- RuCoNi2 (P-6m2, hexagonal): PBEsol ΔEf 0.13 eV per atom
- HfCoNi3Ga3 (I2_12_12_1, orthorhombic): r2SCAN ΔEf -0.40 eV per atom
- TaMo3Se8 (Pm), sheet, 1 layer: r²SCAN+rVV10 ΔEf -0.71 eV per atom
- BiSb3V4O16 (P2, monoclinic): PBEsol ΔEf -1.91 eV per atom